DFT results

- orthorhombic HfO<sub>2</sub>(100) (space group No. 31), t<sub>film</sub> = 8.5 Å: HSE06 IP 6.16 eV
- tetragonal CaHfV<sub>2</sub>O<sub>8</sub>(100) (space group No. 119), t<sub>film</sub> = 7.0 Å: r2SCAN IP 7.81 eV
- monoclinic TlHClBr(010) (space group No. 8), t<sub>film</sub> = 15.0 Å: HLE17 IP 7.35 eV
- cubic YTiF<sub>6</sub>(001) (space group No. 225), t<sub>film</sub> = 4.1 Å: r2SCAN IP 3.84 eV